First-principles data

We ran LAK on r2SCAN geometries on an O atom (bonded to 4 In; 2.89 Å from the defect) at an O vacancy holding one H (charge -1; as H on metal; the missing O was bonded to 2 In and 2 Zn; nearest metals Zn at 1.7 Å, Zn at 2.0 Å, In at 2.3 Å, In at 2.4 Å and Ga at 3.5 Å) in amorphous InGaZnO_x (In/Ga/Zn molar ratio 5/1/3) (remark: such values missed their lab check; a learned potential made the glass; it may ionize in a larger cell; metals trap two of the electrons, and in HSE06 such forms are almost never as stable as charge +1) and found that its ¹⁷O quadrupole coupling constant (C_Q) is -2.99 MHz.
We ran harmonic transition-state theory on r2SCAN+rVV10//rev-vdW-DF2 on the reaction IrCp(CO)2* → IrCp(CO)* + CO* on Ir(111) precovered with 1.9 (Cp) per nm² (simulation cell of 1.61 nm² in the surface plane) (remark: the same calculation in rev-vdW-DF2 missed its lab check on clean surfaces' barriers; an adsorbate's ring lies on the surface, and has nearly left its metal; the layer has a lower arrangement that the search missed; may be too fast, as any rise to the separated fragments isn't counted) and found that its log10 of the forward rate constant in s⁻¹ at 200 °C is 12.6, its log10 of the forward rate constant in s⁻¹ at 300 °C is 12.9 and its log10 of the forward rate constant in s⁻¹ at 400 °C is 13.1.
When Ni on Al's site in α-Al2O3 (space group R-3c) (charge 0, spin 1/2, about C1 symmetry, nucleus: Ni with 6 O at 1.87 to 2.01 Å, part of the defect and with the most spin) is calculated with PBEsol on HSE06 geometries (remark: transition-metal guests' couplings missed their lab check; the orbital term is left out, and may be large), the b(⁶¹Ni) (A∥ = a_iso + 2b) is 69.4 MHz.
We ran DFT-r2SCAN on an O atom (bonded to 1 Ga and 2 Zn at 1.85 to 1.91 Å) in amorphous InGaZnO_x (In/Ga/Zn molar ratio 1/3/6) (pristine structure from quench run 6) (remark: such values missed their lab check; a learned potential made the glass) and found that its ¹⁷O quadrupole coupling constant (C_Q) is -3.16 MHz and its EFG asymmetry parameter η is 0.73.
We ran rev-vdW-DF2 on TiCpCl3 adsorbed on Si-terminated C54-TiSi2(111) precovered with 8.8 Si per nm² (simulation cell of 1.36 nm² in the surface plane) and found that its longest titanium-carbon bond length in the adsorbate is 2.37 Å, its C-C bond length of the adsorbed species is 1.42 Å and its longest titanium-chlorine bond length in the adsorbate is 2.24 Å.
When interstitial O (charge -2; 6.4 Å into the amorphous InGaZnO4 from the interface; nearest its centre are O at 0.0 Å, Ga at 1.9 Å and In at 2.1 Å) in a stack of amorphous Al₂O₃ on an amorphous InGaZnO₄ substrate is calculated with PBEsol on HSE06 geometries (remark: atoms' shifts narrowly missed their lab check; one small model of the interface; includes a wider rearrangement of the stack), the defect-induced Ga 2p BE shift in the initial-state approximation (one atom, 1.9 Å from the defect center) is -0.80 eV, the defect-induced In 3d BE shift in the initial-state approximation (one atom, 2.1 Å from the defect center) is -0.74 eV, the defect-induced In 3d BE shift in the initial-state approximation (one atom, 2.2 Å from the defect center) is -0.09 eV, the defect-induced In 3d BE shift in the initial-state approximation (one atom, 2.5 Å from the defect center) is -0.54 eV, the defect-induced O 1s BE shift in the initial-state approximation (one atom, 2.5 Å from the defect center) is -0.76 eV and the defect-induced O 1s BE shift in the initial-state approximation (one atom, 2.6 Å from the defect center) is -0.76 eV.
When the Ag monomer at an A step (square microfacet) on Al(111) is calculated with r2SCAN+rVV10, the nearest-neighbor Al distance at the step foot is 2.61 Å and the magnitude of the Hirshfeld spin moment at the step's foot is 0.00 μ_B.
We ran DD-PBE0 on HSE06 geometries on interstitial Ti in Ge (defect charge +2, spin quantum number S = 1, quasi-C3v symmetry, lattice fixed at experiment) and found that its spin population summed over all Ge atoms is 0.66 electrons and its spin population summed over all Ti atoms is 1.34 electrons.
When aqueous-phase Si–N bond breaking by H₃PO₄ in silicon nitride modeled by the Si(NHSiH₃)(NH₂)₂-NH₂ cluster (3 extra explicit H2O, [etchant] = 1 M, associative pathway) is calculated with r2SCAN-D4/SMD//B3LYP-D4 (remark: this method missed its lab check), the Gibbs free energy change from the separated reactants to the fourth intermediate (an adduct) at 25 °C is -68.1 kJ mol⁻¹ and the G(fifth intermediate, adduct) − G(separated reactants) at 25 °C is -110.0 kJ mol⁻¹.
When Ge migration by the vacancy mechanism in Ru2Al3 (space group I4/mmm) (on Al's site, paired with a vacancy of Al, rich limits set by the pure elements or spontaneous vacancies, ignoring other compounds) is calculated with RPBE on r2SCAN geometries (remark: the same calculation in r2SCAN missed its lab check; an upper bound; diffusion in real samples may be far faster), the activation energy of diffusion with equilibrium vacancies, Ru-rich is 2.50 eV and the activation energy of diffusion with equilibrium vacancies, Al-rich is 3.62 eV.
We ran r2SCAN ΔSCF on r2SCAN+rVV10 geometries on an N atom (bonded to H, C and Si, and to Cu of the surface) of intact adsorbed SiH2(NHtBu)2 on clean Cu(111) (surface coverage 0.67 nm⁻²) (remark: its lab check passed, but had no case like this) and found that its N 1s binding energy (referenced to the Fermi level, calibrated to one measured line) is 398.53 eV.
We ran RPBE//r2SCAN+rVV10 on the reaction O-Hf(NMe2)3* + O → O-HfO(NMe2)2* + NMe2 (ligand's substitution by a radical; following O-H* + Hf(NMe2)4 → O-Hf(NMe2)3* + HNMe2; the grafted Hf is bonded to two O of the surface) on hydroxylated m-HfO₂(1̄11) with 2.3 terminal and 2.3 bridging OH groups per nm² (1.31 nm² slab cell) (remark: not checked against measurements) and found that its reaction energy from separated reactants to separated products is -1.46 eV.
We ran rev-vdW-DF2 on the reaction N2H4* → 2 NH2* on Ru(0001) precovered with 1.3 hfac per nm² (1.59 nm² cell, hfac: hexafluoroacetylacetonate) (remark: this method missed its lab check on clean surfaces' barriers; any barrier to entering the layer is left out) and found that its ETS relative to the gas-phase reactant is -1.88 eV.
When the cleavage of the Si–N bond by aqueous OH⁻ in the SiF₃-NHSi(CH₃)₃ cluster model of SiCN (microsolvated by 3 extra waters, 1 mol/L etchant, associative route, not the most favorable path found) is calculated with ωB97M-V/C-PCM//B3LYP-D4 (remark: this method missed its lab check; ωB97M-V's Si-N barriers are far below those from measured etch rates), the effective activation Gibbs energy at 25 °C (maximum rise above the lowest preceding minimum, reactants included) is 66.1 kJ mol⁻¹.
When a Ga atom (bonded to 4 O at 1.81 to 1.87 Å) in amorphous Ga-Zn-O with Ga:Zn = 1:2 (pristine structure from quench run 3) is calculated with DFT-r2SCAN (remark: such values missed their lab check; a learned potential made the glass), the ⁷¹Ga quadrupolar coupling constant C_Q is -14.7 MHz and the EFG asymmetry parameter η is 0.52.
We ran HSE06 on r2SCAN geometries on Si replacing Ga at a full screw dislocation in GaAs (space group F4̄3m) (Burgers vector 1/2⟨110⟩, line along ⟨110⟩, core structure: glide set, reconstructed with a double period, one defect per 16.0 Å of line) (remark: the same calculation in r2SCAN missed its lab check in Si) and found that its binding energy to the dislocation (positive = attractive) for a mid-gap Fermi level, charge state 0 at the core and +1 in the bulk is 0.22 eV and its binding energy to the dislocation in charge state +1 (positive = attractive) is 0.19 eV.
When the reaction Al* + 3 F* + 3 SiCl4(g) → Al vacancy + AlCl3(g) + 3 SiFCl3(g) at a top Al atom (originally bonded to 6 F) on alpha-AlF₃ (011̄2), 6-fold coordinated site (lateral cell area of 1.92 nm²) is calculated with r2SCAN+rVV10 (remark: this method missed its lab check on which materials etch), the ΔE_rxn per atom removed (overall reaction) is 4.80 eV.
We ran DFT-PBEsol on the band of the symmetric Si-C stretch of CH3 bonded to Si (one mode per cell) at the reacting site after the step SiMe3(NMe2) → SiMe3* + NMe2* on bare (010)-oriented β-Ga₂O₃ surface (lateral cell size 1.4 nm²) (remark: not checked against measurements; the product may have lower forms) and found that its IR intensity per cell with the field normal to the surface is 1.2 km/mol.
We ran DFT-r2SCAN on an In atom (bonded to 6 O; 3.50 Å from the defect) at interstitial H (charge -1; as a hydroxyl; nearest metals Ga at 2.4 Å, Ga at 2.5 Å, In at 2.6 Å, In at 2.7 Å and Zn at 3.2 Å) in amorphous InGaZnO_x (In/Ga/Zn molar ratio 3/1/2) (remark: not checked against measurements; a learned potential made the glass; it may ionize in a larger cell; metals trap two of the electrons, and in HSE06 such forms are almost never as stable as charge +1; without the cell's charged background, about 0.2 eV higher per unit of positive charge; with the core hole its sign may differ) and found that its initial-state In 1s core-level binding energy shift relative to the In average in the defect-free film is -0.12 eV and its change in the atom's initial-state In 1s binding energy on introducing the defect is -0.03 eV.
We ran rev-vdW-DF2 on the band of the Ga-O stretch of OH bonded to Ga (the lower in wavenumber of 2 such; one mode per cell) at the reacting site after the step O-H* + AlMe3 → O-AlMe2* + CH4 on amorphous InGaZnO₄ with 6.9 OH/nm² (lateral cell size 1.2 nm²) (remark: such values missed their lab check in r2SCAN+rVV10; one small patch, and a learned potential made the glass; the product may have lower forms) and found that its band position (harmonic approximation) is 584 1/cm.
We ran PBE0-D3(BJ)//ωB97X-D3(BJ) on the gas-phase dissociative ionization e⁻ + Pt(OH)(hfac) → Pt(OH)⁺ + hfac + 2 e⁻ (hfac: hexafluoroacetylacetonato) (remark: not checked against measurements) and found that its reaction threshold energy from thermochemistry at 0 K is 12.74 eV.
When a defect pair of a Ti-on-Si substitution and a C-on-Si substitution in β-Si₃N₄ (net magnetization 0 μB (q = -2), 1 μB (q = -3), metastable geometry for q = -2) is calculated with HSE06 + one-dimensional multiphonon theory (remark: it has rearranged away from the named sites; the repulsion is overstated; such values missed their lab check badly, and real capture can be far faster), the electron-capture cross section of the -2 charge state at 300 K, direct multiphonon process is 3.2e-22 cm², the electron-capture cross section of the -2 charge state at 150 K, direct multiphonon process is 8.6e-24 cm², the electron-capture cross section of the -2 charge state at 450 K, direct multiphonon process is 2e-21 cm², the electron capture coefficient Cn at 300 K by direct multiphonon capture, initial charge state -2 is 4.4e-15 cm³/s and the thermal activation energy of σn near 300 K, electron capture at q = -2 is 0.12 eV.
When the bimolecular oxidative-addition reaction between Ru(CH₂CHCHCH₂)(CO)₂(g) and H₂O(g) producing RuH(CH₂CHCHCH₂)(OH)(CO)₂(g) is calculated with PBE0-D3(BJ)//ωB97X-D3(BJ) (remark: the same calculation in ωB97M-V missed its lab check on transition metals' reaction enthalpies; a species has a lower, rearranged form), the molar reaction enthalpy ΔrH at T = 298 K is 20.4 kJ mol⁻¹.
We ran r2SCAN-D4//ωB97X-D3(BJ) on the pre-reactive complex of the abstraction AlH(CH₃)₂ + Br → AlH(CH₂)(CH₃) + HBr in the gas phase (calculated as a doublet) (remark: not checked against measurements) and found that its enthalpy minus the summed enthalpies of the isolated reactants, all at 298 K is -154.1 kJ mol⁻¹.